PET-MAD-S 1.6 (machine-learned potential) predicts that orthorhombic Ag2Al2Cu (Immm) has a bulk elastic modulus of 96 GPa.

PET-OMAD-S (machine-learned potential) predicts that orthorhombic ordered In0.75Ga0.25P0.25Sb0.5As0.25 (Pmm2) has a bulk elastic modulus of 50 GPa.

LDA gives cubic ordered Zn0.5Cd0.5Ga2O4 (F-43m) a bulk elastic modulus of 192 GPa.

PET-OMAD-S (machine-learned potential) gives GaAl7As4Sb4 (Cm) a bulk elastic modulus of 57 GPa.

PET-OMat-S (machine-learned potential) gives monoclinic GaK3P2 (C2/c) a bulk elastic modulus of 14 GPa.

PET-OMat-S (machine-learned potential) predicts that orthorhombic Ge3Si11 (Imm2) has a bulk elastic modulus of 81 GPa.

PBE predicts that orthorhombic ordered Sn0.5Ge0.5O2 (Cmmm) has a bulk elastic modulus of 173 GPa.

SevenNet-0 (machine-learned potential) gives CsRbSb2O6 (Fm-3m) a bulk elastic modulus of 116 GPa.

MACE-MPA-0 (machine-learned potential) predicts that trigonal ordered Cd0.5Hg0.25Zn0.25S (P3m1) has a bulk elastic modulus of 52 GPa.

PBE gives orthorhombic AlIn2N3 (Cmc2_1) a bulk elastic modulus of 142 GPa.

PET-OMat-S (machine-learned potential) gives orthorhombic CHf2N2Nb (Pmm2) a bulk elastic modulus of 252 GPa.

SevenNet-0 (machine-learned potential) predicts that cubic Na2NbO6Sb (Fm-3m) has a bulk elastic modulus of 168 GPa.

PET-OMAD-S+D3(BJ) (machine-learned potential) gives trigonal C4Si3Ti (P3m1) a bulk elastic modulus of 202 GPa.

PET-OMat-S (machine-learned potential) gives monoclinic Ge2Si9Sn (Cm) a bulk elastic modulus of 76 GPa.

SevenNet-l3i5 (machine-learned potential) predicts that orthorhombic GeO4Ru (Cmmm) has a bulk elastic modulus of 224 GPa.

GFN1-xTB (tight binding) gives trigonal Ge6SiSn5 (P3m1) a bulk elastic modulus of 61 GPa.

PET-MAD-S 1.6 (machine-learned potential) predicts that orthorhombic Al3Ga4P8Sc (Fmm2) has a bulk elastic modulus of 78 GPa.

MACE-MPA-0 (machine-learned potential) gives tetragonal CoMnTi2 (P4/mmm) a bulk elastic modulus of 170 GPa.

SevenNet-l3i5 (machine-learned potential) predicts that rhombohedral ordered Ga0.5AlIn0.5O3 (R3) has a bulk elastic modulus of 196 GPa.

SevenNet-l3i5 (machine-learned potential) gives orthorhombic HgKNiO4Rb3 (Amm2) a bulk elastic modulus of 26 GPa.

PBEsol gives hexagonal Br2ITl3 (P-6m2) a bulk elastic modulus of 20 GPa.

PET-MAD-S 1.6 (machine-learned potential) predicts that monoclinic As2Ga3In2N3 (C2) has a bulk elastic modulus of 107 GPa.

PBEsol gives MgScSe2I (I-4m2) a bulk elastic modulus of 44 GPa.

PET-MAD-S 1.6 (machine-learned potential) gives monoclinic ordered Cd0.75Zn0.25Se0.25S0.25Te0.5 (Cm) a bulk elastic modulus of 47 GPa.

SevenNet-0 (machine-learned potential) predicts that tetragonal GeO8SiTaY (I-4) has a bulk elastic modulus of 182 GPa.

LDA predicts that rhombohedral BiGe2SbTe5 (R3m) has a bulk elastic modulus of 38 GPa.

MACE-MPA-0 (machine-learned potential) predicts that MgCd3Zn2O6 (P3m1) has a bulk elastic modulus of 141 GPa.

SevenNet-l3i5+D3(BJ) (machine-learned potential) gives Mg4Se3Te (Cm) a bulk elastic modulus of 44 GPa.

PBEsol predicts that triclinic ordered MgSn0.25Ge0.25Si0.5N2 (P1) has a bulk elastic modulus of 157 GPa.

PBEsol+D3(BJ) gives Ca8Bi4SO (Cmmm) a bulk elastic modulus of 51 GPa.

PBEsol predicts that tetragonal ordered Na0.5Li0.5H (P4/mmm) has a bulk elastic modulus of 30 GPa.

PET-OMat-S (machine-learned potential) predicts that HfZr7C5N3 (Cm) has a bulk elastic modulus of 227 GPa.